Relaxed structures from a DFT study of these cases:
- N on Si's site with added H near the interface of HfO2 on Si(001)
- N on Si's site near the interface of HfO2 on Si(001)

They can include metastable forms and reference structures, such as a clean host or a free molecule. Learned potentials proposed many of the starting structures, and made any amorphous part.

A periodic cell (H4Hf39NO90Si103, charge -2, net moment 1 μB), relaxed in r2SCAN:
237
Lattice="10.8885 0 0 0 10.8885 0 -0.3885 -0.5417 31.6355" pbc="T T T"
O 1.308 9.329 0.152
O 1.159 4.132 0.299
Si 7.629 8.393 0.397
Si 0.149 10.473 0.382
Si 5.37 10.738 0.436
Si 2.386 3.071 0.553
Si 10.845 5.189 0.649
Si 7.426 3.18 0.75
Si 5.816 4.978 0.717
Si 2.382 8.216 0.691
Si 1.211 1.306 1.68
Si 9.316 9.483 1.7
Si 6.522 1.347 1.874
Si 9.277 4.035 1.935
Si 3.956 4.112 1.93
Si 6.67 6.799 1.901
Si 3.912 9.515 1.872
Si 1.119 6.747 1.971
Si 7.994 -0.022 3.127
Si 10.694 2.597 3.148
Si 2.522 0.009 3.183
Si 5.248 8.126 3.232
Si 10.604 8.149 3.209
Si 5.188 2.665 3.299
Si 2.557 5.438 3.279
Si 8.014 5.47 3.309
Si 1.155 4.011 4.536
Si 1.124 9.518 4.535
Si 6.631 9.515 4.537
Si 3.838 1.318 4.637
Si 9.324 1.302 4.559
Si 6.59 4.066 4.597
Si 3.875 6.805 4.634
Si 9.347 6.805 4.665
Si 5.249 -0.045 5.932
Si 10.659 -0.045 5.943
Si 7.962 2.68 5.926
Si 10.716 5.391 5.938
Si 2.476 8.159 5.94
Si 2.479 2.69 5.965
Si 5.221 5.413 5.975
Si 7.944 8.164 5.959
Si 1.119 1.324 7.307
Si 6.591 1.324 7.313
Si 9.323 4.045 7.282
Si 3.843 4.051 7.337
Si 1.153 6.761 7.327
Si 6.583 6.797 7.308
Si 3.861 9.5 7.289
Si 9.3 9.5 7.338
Si 2.496 -0.034 8.644
Si 7.96 5.421 8.624
Si 7.931 -0.038 8.707
Si 5.208 2.671 8.68
Si 10.66 2.688 8.663
Si 2.496 5.41 8.725
Si 5.195 8.133 8.664
Si 10.656 8.117 8.681
Si 3.824 1.302 10.047
Si 9.313 1.34 10.038
Si 6.585 4.085 9.977
Si 9.292 6.746 10.043
Si 1.154 9.486 10.013
Si 1.116 4.018 10.069
Si 3.866 6.791 10.07
Si 6.524 9.486 10.058
Si 7.934 2.745 11.332
Si 5.138 -0.064 11.445
Si 10.709 -0.023 11.369
Si 2.47 2.641 11.44
Si 5.24 5.403 11.39
Si 10.646 5.389 11.426
Si 7.865 8.068 11.381
Si 2.497 8.162 11.423
Si 6.501 1.437 12.639
Si 9.275 9.476 12.593
Si 3.87 4.034 12.73
Si 1.175 6.739 12.746
Si 9.244 4.053 12.792
Si 1.143 1.268 12.861
Si 6.535 6.728 12.85
Si 3.785 9.487 12.913
Si 7.895 0.033 13.803
Si 10.577 8.084 13.945
Si 5.22 2.746 14.126
Si 10.658 2.721 14.112
Si 2.585 5.383 14.122
Si 7.876 5.343 14.24
Si 5.127 8.047 14.229
Si 2.481 -0.017 14.382
Si 6.516 9.685 15.168
Si 9.178 1.305 15.268
Si 1.376 3.841 15.449
Si 9.382 6.721 15.416
Si 1.028 9.323 15.385
Si 6.476 4.011 15.687
Si 3.868 6.615 15.752
N 2.372 2.689 16.117
Si 3.161 1.266 16.435
Si 8.022 8.397 16.394
Si 10.289 10.573 16.487
Si 0.346 5.712 16.624
Si 1.897 7.543 16.646
Si 5.391 0.166 16.792
Si 7.659 2.303 16.773
O 9.121 9.497 17.164
O 6.912 7.752 17.335
O 6.599 1.16 17.363
Si 5.091 5.1 17.368
O 10.584 0.395 17.95
H 8.411 2.853 17.93
O 2.658 0.801 17.982
O 5.04 9.934 17.977
O 4.202 3.984 18.146
H 2 7.96 18.066
O -0.009 5.386 18.168
O 5.894 5.853 18.611
Hf 5.976 8.075 19.074
Hf 1.065 1.265 19.326
Hf 9.275 10.206 19.261
O 7.764 8.988 19.431
O 3.898 7.963 19.562
O 1.592 10.115 19.608
Hf 3.642 10.155 19.567
O -0.184 2.816 19.656
O 8.165 0.89 19.846
Hf 10.205 4.831 19.914
O 8.673 6.176 19.882
O 4.43 1.153 20.022
O 6.123 3.06 20.124
Hf 4.094 3.294 20.067
O 10.158 8.743 20.287
Hf 6.921 5.01 20.445
O 2.557 4.635 20.473
O 8.606 3.778 20.595
O 5.482 9.774 20.578
O 10.58 0.397 20.72
Hf 6.336 0.91 20.764
O 6.572 7.203 20.808
O 2.177 2.039 20.861
O 4.893 5.12 21.047
Hf 3.37 6.646 21.081
Hf 8.466 7.853 21.176
Hf 9.309 2.023 21.297
O 0.394 5.254 21.526
Hf 0.897 9.542 21.477
O 1.553 7.625 21.594
O 2.97 10.163 21.588
O 7.64 9.922 21.891
O 7.441 1.949 22.16
O 4.065 2.95 22.249
Hf 1.766 3.797 22.205
O 4.426 7.698 22.314
O 9.174 6.314 22.441
O -0.139 2.794 22.502
O 6.96 4.959 22.493
O 5.357 0.523 22.643
Hf 3.339 0.938 22.627
Hf 5.742 9.097 22.678
O 10.147 8.679 22.803
O 3.085 5.453 22.923
Hf 0.194 6.728 22.986
Hf 5.066 4.53 23.187
O 1.022 -0.355 23.327
O 7.453 7.973 23.269
O 9.274 0.76 23.41
O 2.08 2.2 23.584
Hf 8.649 9.753 23.708
Hf 6.873 1.513 24.048
Hf 7.867 6.018 24.015
Hf 0.263 1.455 24.051
O 0.909 5.025 24.051
O 1.668 7.713 24.344
O 3.364 -0.237 24.41
O 6.101 3.273 24.363
O 5.748 5.999 24.514
O 6.709 10.383 24.458
O 5.018 8.593 24.72
O 9.98 6.648 24.845
Hf 2.662 5.977 24.917
O 3.701 4.211 25.082
O 8.587 4.425 25.212
Hf 1.713 9.596 25.19
O 0.287 2.848 25.51
O 5.164 1.38 25.555
Hf 10.559 4.793 25.748
O 8.901 9.61 25.701
O 0.815 0.42 25.801
O 8.046 1.515 25.768
Hf 4.853 10.303 25.807
O 7.683 7.037 25.863
Hf 5.7 7.271 26.075
Hf 4.393 2.983 26.417
O 1.452 5.627 26.534
O 3.689 6.828 26.479
Hf 9.456 7.769 26.555
O 0.388 8.724 26.713
O 3.124 9.498 26.728
Hf 7.821 3.29 26.817
O 5.954 4.174 26.9
O 6.267 9.214 27.037
Hf 8.04 -0.132 27.285
Hf 0.507 1.824 27.335
O 9.804 3.374 27.34
O 2.528 2.693 27.351
O 9.943 5.99 27.51
O 9.861 0.484 27.845
O 4.537 0.357 27.902
O 7.137 1.709 28.014
Hf 2.343 6.646 28.085
O 6.128 6.735 28.109
O 8.934 8.888 28.21
O 1.473 0.217 28.548
O 7.854 4.335 28.728
O 3.693 5.287 28.674
Hf -0.031 9.715 28.663
Hf 3.163 9.929 28.71
O 4.753 2.956 28.796
Hf 5.88 4.891 28.871
Hf 10.106 4.616 29.005
O 1.692 8.451 28.965
O 0.548 2.97 29.088
O 6.981 -0.438 29.183
Hf 2.52 3.619 29.162
O 1.223 5.359 29.19
Hf 6.413 8.489 29.151
Hf 5.669 1.166 29.262
O 4.446 8.506 29.27
O 7.492 7.371 30.51
O 10.222 10.236 30.497
O 4.489 0.03 30.668
O 2.765 2.442 30.761
O 5.378 4.875 30.797
H 7.265 2.29 30.911
O 9.769 5.11 30.904
H 2.649 6.986 31.18
O 6.103 9.046 31.622

A periodic cell (H4Hf39NO90Si103, charge -2, net moment 1 μB), relaxed in r2SCAN:
237
Lattice="10.8885 0 0 0 10.8885 0 -0.3885 -0.5417 31.6355" pbc="T T T"
O 1.283 9.339 0.153
O 1.138 4.138 0.297
Si 7.608 8.399 0.412
Si 0.13 10.489 0.382
Si 5.335 10.729 0.431
Si 2.369 3.084 0.563
Si 10.826 5.2 0.646
Si 5.794 4.993 0.717
Si 2.353 8.226 0.701
Si 7.396 3.189 0.755
Si 1.186 1.322 1.684
Si 9.29 9.505 1.701
Si 6.479 1.356 1.867
Si 3.929 4.14 1.933
Si 9.25 4.052 1.932
Si 6.641 6.813 1.909
Si 3.879 9.527 1.881
Si 1.086 6.761 1.977
Si 7.96 -0.002 3.125
Si 10.666 2.617 3.15
Si 2.491 0.028 3.19
Si 5.219 8.143 3.239
Si 10.573 8.169 3.211
Si 5.154 2.686 3.298
Si 2.528 5.46 3.286
Si 7.987 5.486 3.313
Si 1.122 4.035 4.539
Si 1.089 9.54 4.541
Si 6.598 9.538 4.541
Si 3.799 1.348 4.64
Si 9.288 1.327 4.558
Si 6.559 4.085 4.598
Si 3.842 6.829 4.642
Si 9.313 6.83 4.668
Si 5.216 -0.011 5.928
Si 10.621 -0.02 5.947
Si 7.93 2.705 5.93
Si 10.684 5.419 5.94
Si 2.443 8.187 5.945
Si 2.436 2.715 5.975
Si 5.19 5.435 5.977
Si 7.91 8.189 5.965
Si 1.065 1.357 7.32
Si 6.557 1.352 7.317
Si 3.808 4.075 7.338
Si 9.289 4.077 7.284
Si 1.119 6.791 7.331
Si 6.546 6.825 7.313
Si 3.822 9.545 7.283
Si 9.261 9.529 7.345
Si 2.458 0.009 8.646
Si 7.927 5.448 8.628
Si 7.892 -0.006 8.72
Si 5.173 2.7 8.684
Si 10.598 2.718 8.687
Si 2.462 5.436 8.722
Si 10.62 8.149 8.686
Si 5.16 8.186 8.651
Si 6.553 4.112 9.98
Si 3.828 6.847 10.038
Si 9.257 6.776 10.047
Si 1.107 9.539 10.01
Si 3.791 1.334 10.058
Si 9.23 1.388 10.08
Si 1.083 4.041 10.07
Si 6.48 9.525 10.069
Si 5.222 5.483 11.339
Si 10.666 0.031 11.377
Si 7.814 2.754 11.412
Si 10.61 5.408 11.422
Si 7.834 8.11 11.381
Si 2.455 8.202 11.395
Si 5.105 -0.02 11.471
Si 2.457 2.692 11.45
Si 9.214 9.547 12.594
Si 3.856 4.155 12.666
Si 1.128 6.795 12.716
Si 6.32 1.519 12.783
Si 9.217 4.063 12.79
Si 6.519 6.752 12.841
Si 1.134 1.302 12.867
Si 3.753 9.491 12.895
Si 7.82 0.095 13.812
Si 10.523 8.126 13.91
Si 10.632 2.731 14.124
Si 2.556 5.463 14.082
Si 7.878 5.371 14.236
Si 5.094 8.051 14.219
Si 4.958 2.948 14.326
Si 2.417 -0.073 14.362
Si 6.508 9.656 15.161
Si 9.146 1.318 15.29
N 3.706 2.585 15.383
Si 1.225 4.066 15.369
Si 9.354 6.769 15.385
Si 0.975 9.308 15.375
Si 6.511 4.062 15.695
Si 3.851 6.624 15.755
Si 3.362 1.194 16.24
Si 8.013 8.396 16.372
Si 10.261 10.571 16.484
Si 0.277 5.816 16.612
Si 1.887 7.571 16.653
Si 5.392 0.017 16.836
Si 7.598 2.286 16.781
O 9.086 9.504 17.158
O 6.529 1.13 17.334
O 6.937 7.688 17.313
Si 5.113 5.092 17.367
O 2.379 1.375 17.578
O 10.581 0.351 17.96
H 8.321 2.804 17.969
O 5.098 9.804 18.049
O 4.199 3.998 18.15
O -0.052 5.387 18.135
H 1.992 8.011 18.067
O 5.92 5.823 18.636
Hf 6.045 7.98 19.067
Hf 1.144 1.3 19.204
Hf 9.29 10.182 19.265
O 7.805 8.919 19.428
O 1.741 10.216 19.529
O -0.163 2.794 19.637
O 3.963 7.888 19.598
Hf 3.76 10.011 19.694
O 8.156 0.854 19.831
O 4.432 1.085 19.886
Hf 10.225 4.81 19.895
O 8.693 6.144 19.886
Hf 4.084 3.261 20.044
O 6.12 3.01 20.132
O 10.221 8.715 20.257
O 2.585 4.628 20.468
Hf 6.949 4.981 20.462
O 8.624 3.742 20.562
O 10.605 0.361 20.689
Hf 6.338 0.946 20.742
O 5.553 9.738 20.661
O 2.215 2.048 20.811
O 6.621 7.16 20.846
O 4.923 5.077 21.062
Hf 3.402 6.603 21.12
Hf 8.518 7.829 21.185
Hf 9.353 1.991 21.255
Hf 0.918 9.561 21.44
O 0.422 5.234 21.51
O 1.589 7.629 21.58
O 2.994 10.125 21.627
O 7.743 9.845 21.89
O 7.49 1.918 22.143
O 4.086 2.907 22.238
Hf 1.782 3.766 22.184
O 4.468 7.671 22.34
O 9.214 6.285 22.446
O -0.118 2.76 22.484
O 6.998 4.912 22.502
O 5.383 0.529 22.63
Hf 3.361 0.909 22.671
Hf 5.813 9.052 22.703
O 10.204 8.657 22.784
O 3.108 5.411 22.929
Hf 0.238 6.711 22.977
Hf 5.098 4.482 23.191
O 1.044 -0.369 23.309
O 7.504 7.933 23.304
O 9.286 0.74 23.444
O 2.095 2.188 23.579
Hf 8.708 9.718 23.714
Hf 6.927 1.473 24.034
O 0.932 5.002 24.048
Hf 7.903 5.98 24.02
Hf 0.278 1.435 24.051
O 1.706 7.683 24.347
O 3.386 -0.251 24.427
O 6.139 3.227 24.352
O 6.743 10.345 24.418
O 5.777 5.963 24.513
O 5.046 8.569 24.736
O 10.012 6.631 24.846
Hf 2.691 5.94 24.923
O 3.736 4.173 25.086
O 8.62 4.389 25.215
Hf 1.734 9.564 25.202
O 0.313 2.824 25.51
O 5.202 1.345 25.561
Hf -0.3 4.771 25.747
O 8.913 9.577 25.714
O 0.833 0.393 25.792
O 8.063 1.474 25.785
Hf 4.876 10.273 25.825
O 7.714 6.989 25.878
Hf 5.732 7.236 26.073
Hf 4.42 2.942 26.425
O 1.483 5.6 26.539
O 3.719 6.802 26.478
Hf 9.48 7.74 26.562
O 0.414 8.701 26.71
O 3.142 9.48 26.736
Hf 7.849 3.255 26.822
O 5.979 4.135 26.902
O 6.296 9.188 27.041
Hf 8.066 -0.163 27.301
Hf 0.532 1.799 27.335
O 9.83 3.347 27.342
O 2.554 2.659 27.354
O 9.975 5.963 27.511
O 9.887 0.459 27.845
O 4.564 0.329 27.907
O 7.164 1.681 28.033
Hf 2.379 6.63 28.09
O 6.155 6.705 28.11
O 8.966 8.861 28.221
O 1.494 0.196 28.551
O 7.879 4.307 28.728
O 3.721 5.259 28.664
Hf -0.011 9.693 28.678
Hf 3.183 9.914 28.732
O 4.776 2.926 28.806
Hf 5.906 4.862 28.873
Hf 10.136 4.594 29.006
O 1.707 8.434 28.973
O 0.575 2.949 29.087
O 6.993 -0.472 29.198
Hf 2.545 3.598 29.162
O 1.254 5.34 29.192
O 4.443 8.452 29.249
Hf 6.413 8.459 29.154
Hf 5.694 1.139 29.272
O 7.485 7.368 30.529
O 10.219 10.252 30.492
O 4.454 -0.013 30.64
O 2.766 2.446 30.78
O 5.385 4.878 30.793
H 7.227 2.3 30.913
O 9.771 5.12 30.891
H 2.629 6.993 31.195
O 6.072 9.038 31.626

A periodic cell (H4Hf39NO90Si103, charge -2, net moment 1 μB), relaxed in r2SCAN:
237
Lattice="10.8885 0 0 0 10.8885 0 -0.3885 -0.5417 31.6355" pbc="T T T"
O 1.289 9.337 0.149
O 1.143 4.138 0.29
Si 7.61 8.397 0.404
Si 0.133 10.485 0.38
Si 5.339 10.728 0.427
Si 2.372 3.083 0.557
Si 10.83 5.198 0.644
Si 5.799 4.99 0.714
Si 2.358 8.224 0.699
Si 7.403 3.187 0.751
Si 1.192 1.319 1.68
Si 9.293 9.5 1.698
Si 6.487 1.353 1.863
Si 9.257 4.047 1.931
Si 3.935 4.135 1.929
Si 6.647 6.81 1.905
Si 3.885 9.524 1.879
Si 1.091 6.758 1.974
Si 7.966 -0.007 3.123
Si 10.674 2.613 3.149
Si 2.498 0.025 3.188
Si 5.227 8.139 3.237
Si 10.578 8.165 3.21
Si 5.161 2.681 3.294
Si 2.535 5.457 3.282
Si 7.993 5.482 3.31
Si 1.133 4.029 4.537
Si 1.095 9.537 4.539
Si 6.606 9.533 4.541
Si 3.809 1.342 4.64
Si 9.295 1.322 4.557
Si 6.563 4.081 4.596
Si 3.849 6.825 4.639
Si 9.32 6.824 4.668
Si 5.224 -0.019 5.93
Si 10.629 -0.024 5.946
Si 7.934 2.7 5.927
Si 10.693 5.41 5.937
Si 2.45 8.183 5.944
Si 2.451 2.712 5.976
Si 5.196 5.433 5.979
Si 7.917 8.183 5.967
Si 6.565 1.346 7.316
Si 1.077 1.355 7.315
Si 3.822 4.071 7.347
Si 9.296 4.07 7.28
Si 1.128 6.782 7.327
Si 6.551 6.821 7.318
Si 3.83 9.537 7.287
Si 9.27 9.523 7.347
Si 2.47 0.01 8.642
Si 7.937 5.442 8.627
Si 7.899 -0.014 8.719
Si 5.195 2.698 8.693
Si 10.6 2.707 8.68
Si 2.467 5.43 8.727
Si 10.632 8.137 8.682
Si 5.165 8.177 8.665
Si 6.598 4.09 9.995
Si 9.26 6.774 10.046
Si 1.124 9.527 9.996
Si 3.802 1.336 10.057
Si 9.239 1.376 10.076
Si 1.071 4.04 10.062
Si 3.844 6.824 10.056
Si 6.486 9.527 10.078
Si 5.257 5.455 11.348
Si 10.662 -0.004 11.358
Si 2.444 2.689 11.433
Si 7.844 2.722 11.444
Si 10.598 5.399 11.428
Si 7.842 8.108 11.385
Si 2.467 8.205 11.397
Si 5.124 0 11.479
Si 3.828 4.171 12.646
Si 9.203 9.547 12.615
Si 1.088 6.832 12.695
Si 1.118 1.276 12.829
Si 6.283 1.561 12.818
Si 9.247 4.043 12.837
Si 6.54 6.744 12.846
Si 3.777 9.5 12.89
Si 7.822 0.14 13.799
Si 10.491 8.114 13.944
Si 2.58 5.571 14.002
Si -0.165 2.727 14.159
Si 5.134 8.076 14.209
Si 2.413 -0.064 14.337
Si 7.847 5.33 14.259
Si 4.669 2.937 14.422
Si 6.548 9.673 15.162
Si 9.169 1.331 15.292
Si 1.629 3.885 15.285
Si 9.407 6.664 15.431
Si 0.978 9.302 15.39
N 3.131 2.857 15.451
Si 6.388 4.011 15.674
Si 3.882 6.661 15.73
Si 3.238 1.287 16.222
Si 8.042 8.357 16.376
Si 10.256 10.563 16.492
Si 0.453 5.647 16.59
Si 1.908 7.55 16.641
Si 5.372 0.096 16.78
Si 7.582 2.304 16.755
O 9.1 9.479 17.168
O 6.536 1.143 17.346
O 6.9 7.728 17.3
Si 5.102 5.104 17.367
O 2.336 1.343 17.616
H 8.286 2.884 17.93
O 10.56 0.356 17.968
O 4.995 9.896 17.985
O 4.174 4.013 18.147
O 0.05 5.279 18.115
H 2.006 7.97 18.063
O 5.912 5.836 18.629
Hf 6.027 7.995 19.065
Hf 1.106 1.291 19.244
Hf 9.273 10.187 19.267
O 7.789 8.926 19.42
O 1.714 10.203 19.54
O 3.952 7.903 19.585
O -0.191 2.785 19.653
Hf 3.738 10.028 19.675
O 8.146 0.867 19.83
O 4.407 1.105 19.903
Hf 10.224 4.81 19.878
O 8.705 6.15 19.854
Hf 4.07 3.274 20.048
O 6.109 3.022 20.116
O 10.207 8.718 20.255
O 2.571 4.633 20.474
Hf 6.945 4.987 20.451
O 8.617 3.755 20.568
O 5.545 9.746 20.622
O 10.587 0.361 20.704
Hf 6.324 0.961 20.729
O 2.193 2.052 20.829
O 6.618 7.154 20.82
O 4.914 5.084 21.052
Hf 3.397 6.612 21.113
Hf 8.51 7.833 21.175
Hf 9.335 1.999 21.266
Hf 0.909 9.555 21.444
O 0.404 5.233 21.503
O 1.58 7.625 21.576
O 2.982 10.13 21.625
O 7.73 9.848 21.878
O 7.464 1.931 22.139
O 4.081 2.914 22.236
Hf 1.767 3.774 22.192
O 4.469 7.683 22.322
O 9.199 6.289 22.434
O -0.132 2.769 22.491
O 6.986 4.92 22.494
O 5.372 0.52 22.616
Hf 3.35 0.916 22.661
Hf 5.801 9.075 22.694
O 10.191 8.656 22.779
O 3.104 5.425 22.925
Hf 0.224 6.711 22.971
Hf 5.088 4.491 23.187
O 1.027 -0.369 23.312
O 7.489 7.94 23.29
O 9.27 0.749 23.431
O 2.085 2.19 23.58
Hf 8.697 9.724 23.706
Hf 0.267 1.439 24.05
Hf 6.915 1.48 24.033
O 0.925 5.005 24.041
Hf 7.892 5.987 24.013
O 1.694 7.689 24.339
O 3.375 -0.245 24.421
O 6.126 3.235 24.352
O 6.737 10.351 24.408
O 5.769 5.97 24.508
O 5.039 8.578 24.726
O 10.001 6.633 24.837
Hf 2.683 5.951 24.92
O 3.725 4.181 25.081
O 8.61 4.396 25.21
Hf 1.723 9.57 25.198
O 0.305 2.83 25.507
O 5.194 1.348 25.555
Hf -0.31 4.776 25.744
O 8.908 9.584 25.705
O 0.824 0.399 25.791
O 8.056 1.482 25.777
Hf 4.862 10.278 25.821
O 7.706 7 25.868
Hf 5.724 7.246 26.068
Hf 4.414 2.95 26.418
O 1.474 5.61 26.533
O 3.711 6.811 26.472
Hf 9.473 7.747 26.556
O 0.406 8.705 26.704
O 3.133 9.488 26.732
Hf 7.841 3.263 26.819
O 5.973 4.143 26.897
O 6.287 9.196 27.033
Hf 8.058 -0.157 27.295
Hf 0.525 1.805 27.333
O 2.548 2.667 27.349
O 9.823 3.354 27.338
O 9.965 5.969 27.505
O 9.879 0.466 27.842
O 4.555 0.335 27.903
O 7.156 1.686 28.026
Hf 2.373 6.637 28.087
O 6.15 6.713 28.103
O 8.957 8.867 28.212
O 1.487 0.202 28.548
O 7.872 4.313 28.723
O 3.715 5.266 28.661
Hf -0.018 9.699 28.674
Hf 3.177 9.92 28.731
O 4.77 2.933 28.798
Hf 5.899 4.869 28.869
Hf 10.129 4.6 29.003
O 1.7 8.44 28.967
O 0.569 2.955 29.083
O 6.987 -0.466 29.19
Hf 2.539 3.604 29.158
O 1.247 5.346 29.185
O 4.436 8.456 29.241
Hf 6.407 8.464 29.153
Hf 5.687 1.146 29.268
O 7.484 7.367 30.519
O 10.218 10.248 30.491
O 4.454 -0.013 30.636
O 2.766 2.446 30.771
O 5.384 4.876 30.789
H 7.232 2.298 30.908
O 9.771 5.119 30.889
H 2.632 6.992 31.192
O 6.073 9.036 31.614

A periodic cell (H4Hf39NO90Si103, charge -1), relaxed in r2SCAN:
237
Lattice="10.8885 0 0 0 10.8885 0 -0.3885 -0.5417 31.6355" pbc="T T T"
O 1.304 9.288 0.159
O 1.175 4.091 0.278
Si 7.624 8.351 0.373
Si 0.16 10.446 0.391
Si 5.349 10.688 0.422
Si 2.412 3.04 0.521
Si 7.437 3.143 0.734
Si 5.823 4.944 0.716
Si 10.87 5.151 0.652
Si 2.383 8.175 0.687
Si 1.238 1.273 1.668
Si 9.317 9.441 1.68
Si 6.529 1.3 1.843
Si 9.296 3.988 1.922
Si 3.97 4.068 1.92
Si 6.687 6.76 1.894
Si 3.917 9.465 1.873
Si 1.14 6.698 1.978
Si 10.716 2.553 3.139
Si 8 10.819 3.108
Si 2.535 -0.03 3.176
Si 5.264 8.08 3.228
Si 10.612 8.106 3.193
Si 5.204 2.617 3.279
Si 2.58 5.386 3.281
Si 8.036 5.427 3.295
Si 9.342 1.25 4.541
Si 1.181 3.954 4.536
Si 1.138 9.471 4.52
Si 6.649 9.468 4.53
Si 3.859 1.272 4.622
Si 6.612 4.016 4.576
Si 3.899 6.754 4.631
Si 9.368 6.757 4.654
Si 5.266 -0.087 5.915
Si 10.675 -0.1 5.932
Si 7.986 2.632 5.906
Si 10.745 5.345 5.922
Si 2.495 8.112 5.925
Si 2.506 2.626 5.97
Si 5.25 5.357 5.965
Si 7.964 8.112 5.951
Si 1.149 1.245 7.308
Si 6.608 1.28 7.291
Si 3.873 3.997 7.33
Si 9.365 3.986 7.258
Si 1.176 6.716 7.315
Si 6.617 6.734 7.302
Si 9.325 9.441 7.332
Si 3.886 9.453 7.27
Si 10.702 2.634 8.647
Si 8.018 5.359 8.606
Si 5.223 8.089 8.636
Si 2.51 -0.132 8.66
Si 7.948 -0.082 8.675
Si 5.238 2.622 8.679
Si 2.521 5.364 8.704
Si 10.675 8.053 8.688
Si 3.83 1.246 10.024
Si 9.335 1.289 9.996
Si 6.652 4.033 9.958
Si 3.883 6.76 10.035
Si 6.564 9.43 10.026
Si 1.143 3.982 10.058
Si 9.335 6.666 10.061
Si 1.171 9.377 10.061
Si 10.696 -0.08 11.34
Si 8.008 2.695 11.329
Si 5.326 5.428 11.3
Si 5.153 -0.133 11.388
Si 2.502 2.615 11.419
Si 7.914 8.021 11.364
Si 10.691 5.309 11.48
Si 2.483 7.981 11.498
Si 6.604 1.303 12.543
Si 4.055 3.989 12.573
Si 9.367 9.352 12.605
Si 1.075 1.276 12.798
Si 6.571 6.719 12.833
Si 3.793 9.413 12.839
Si 9.296 3.984 12.861
Si 1.27 6.453 12.95
Si 7.893 -0.135 13.758
Si 5.398 2.707 13.968
Si 10.693 8.006 14.016
Si 2.458 -0.015 14.185
Si 7.924 5.353 14.228
Si 5.107 8.001 14.21
Si 10.617 2.594 14.263
Si 2.927 4.924 14.358
Si 9.056 1.181 15.248
Si 3.651 1.829 15.213
Si 6.405 9.7 15.152
N 2.67 3.386 15.285
Si 9.347 6.746 15.479
Si 1.073 9.374 15.462
Si 6.507 4.044 15.635
Si 3.905 6.572 15.792
Si 1.123 3.436 16.092
Si 7.901 8.426 16.427
Si 10.204 10.538 16.522
Si 5.158 0.387 16.602
Si 7.584 2.286 16.728
Si 0.317 5.71 16.704
Si 1.918 7.511 16.654
O 9.035 9.47 17.19
O 6.404 1.245 17.289
O 6.712 7.877 17.347
O 1.251 2.485 17.418
Si 5.113 5.131 17.381
O 4.473 10.308 17.713
H 8.358 2.762 17.903
O 10.441 0.375 17.978
O 4.154 4.038 18.105
H 2.046 7.868 18.089
O -0.04 5.44 18.261
O 5.929 5.836 18.653
Hf 0.893 1.554 19.184
Hf 5.992 7.996 19.203
Hf 9.174 10.273 19.308
O 7.761 8.928 19.446
O 1.672 10.485 19.417
O 3.916 8.004 19.553
Hf 3.66 10.162 19.578
O 10.421 2.877 19.718
O 8.03 0.946 19.867
O 4.295 1.233 19.898
O 8.584 6.226 19.874
Hf 10.093 4.913 19.994
O 6.033 3.113 20.125
Hf 3.983 3.398 20.052
O 10.171 8.811 20.25
O 2.539 4.816 20.465
Hf 6.872 5.04 20.529
O 5.523 9.856 20.463
O 10.491 0.462 20.705
Hf 6.201 1.079 20.73
O 2.067 2.318 20.675
O 8.509 3.858 20.747
O 6.566 7.225 20.947
O 4.856 5.184 21.093
Hf 3.303 6.737 21.118
Hf 8.496 7.918 21.225
Hf 9.217 2.058 21.358
Hf 0.847 9.698 21.402
O 0.377 5.334 21.535
O 2.882 10.25 21.549
O 1.518 7.75 21.565
O 7.706 9.872 21.87
O 7.325 1.989 22.201
O 3.995 2.974 22.225
Hf 1.725 3.869 22.182
O 4.379 7.843 22.311
O 9.161 6.342 22.441
O -0.187 2.865 22.496
O 5.28 0.504 22.597
O 6.909 4.939 22.579
Hf 3.279 0.919 22.715
Hf 5.783 9.137 22.698
O 10.148 8.741 22.773
O 3.047 5.546 22.927
Hf 0.191 6.813 22.992
Hf 4.987 4.568 23.207
O 1.006 -0.265 23.284
O 7.476 8.009 23.341
O 9.234 0.832 23.395
O 2.027 2.267 23.543
Hf 8.657 9.806 23.727
Hf 0.22 1.534 24.046
Hf 7.85 6.042 24.037
Hf 6.828 1.541 24.104
O 0.888 5.098 24.061
O 1.642 7.782 24.34
O 3.332 -0.19 24.446
O 5.905 3.256 24.44
O 6.719 10.418 24.382
O 5.722 6.034 24.524
O 5.033 8.64 24.731
O 9.963 6.709 24.849
Hf 2.634 6.052 24.941
O 3.643 4.283 25.065
O 8.578 4.447 25.233
Hf 1.666 9.64 25.226
O 0.295 2.911 25.509
O 5.186 1.336 25.62
O 8.866 9.646 25.718
O 0.765 0.469 25.776
O 8.03 1.559 25.778
Hf 10.558 4.853 25.757
O 7.678 7.036 25.897
Hf 4.805 10.293 25.878
Hf 5.702 7.294 26.088
Hf 4.456 3.049 26.337
O 3.688 6.89 26.486
O 1.446 5.707 26.56
Hf 9.435 7.8 26.576
O 0.362 8.782 26.706
O 3.071 9.547 26.755
Hf 7.859 3.32 26.878
O 5.995 4.216 26.902
O 6.251 9.233 27.052
Hf 8.043 -0.109 27.33
Hf 0.533 1.87 27.331
O 2.572 2.719 27.312
O 9.841 3.424 27.358
O 9.943 6.035 27.53
O 9.86 0.54 27.854
O 4.537 0.333 27.952
O 7.143 1.722 28.045
Hf 2.395 6.702 28.127
O 6.137 6.754 28.114
O 8.933 8.939 28.223
O 1.472 0.259 28.542
O 3.735 5.306 28.657
Hf -0.037 9.76 28.669
O 4.781 2.969 28.776
O 7.873 4.347 28.756
Hf 3.145 9.965 28.786
Hf 5.904 4.911 28.888
Hf 10.174 4.659 29.022
O 1.661 8.494 28.981
O 0.602 3.004 29.077
Hf 2.581 3.629 29.131
O 6.961 -0.436 29.208
O 1.27 5.391 29.2
O 4.369 8.434 29.214
Hf 6.357 8.493 29.175
Hf 5.669 1.183 29.285
O 7.471 7.337 30.479
O 10.241 10.246 30.511
O 4.433 -0.045 30.644
O 2.802 2.431 30.73
O 5.367 4.857 30.802
H 7.267 2.262 30.891
O 9.8 5.113 30.918
H 2.65 6.959 31.167
O 6.072 8.991 31.574
